DFT results

Formula  Space group  Functional  Calculated band-gap energy [eV]
K2LiIrO6  Fm-3m  DFT-PBE  0.20